3C-SiC, Sr atom occupying a C lattice site (SrC), charge state +4, free-carrier scattering neglected
functional: HSE06 (partly with r2SCAN force constants) + T-matrix and Boltzmann transport
remark: the same calculation in r2SCAN missed its lab check on dopants that give free carriers; the defect's scattering is probably a little low; from a small supercell, whose images affect the defect strongly; rough, as an atom is too loosely held to be harmonic
κL at 300 K with 1 × 10¹⁷ defects/cm³: 529 W/(m K)
phononic thermal conductivity at 300 K with 1 × 10¹⁸ defects per cubic centimeter: 508 W/(m K)
κph (T = 300 K, n_def = 1 × 10¹⁹ cm⁻³): 400 W/(m K)
kph (300 K, defect conc. 1e20 cm⁻³): 162 W/(m K)